orthorhombic CsScTe2 (Ama2), on the lattice of CsAlTe2 by WC → computed minimum direct energy gap 1.330 eV
triclinic C32H30O8S2 (P-1), at 0.5 GPa by HISS → computed minimum direct energy gap 1.292 eV, reciprocal of the direction-averaged inverse hole effective mass 5.505 m₀
orthorhombic Cl3F (Cmc2_1) by r²SCAN+D3(BJ) → computed minimum direct energy gap 2.863 eV
tetragonal AgLi2AsTe4 (I-42m), on the lattice of AgCu2AsTe4 by HSE → computed minimum direct energy gap 1.054 eV
trigonal Cs2PtC6N6 (P-31m) by GW (G0W0@HSE06) → computed minimum direct energy gap 9.798 eV
rhombohedral HgGa4P4Te (R3m) by HSE → computed minimum direct energy gap 0.369 eV
trigonal Rb2NaCoH6 (P-3m1) by DD-r²SCANH → computed minimum direct energy gap 6.432 eV, median energy of optical excitations 12.09 eV
trigonal InGaB2N4 (P3m1) by LDA → computed minimum direct energy gap 0.671 eV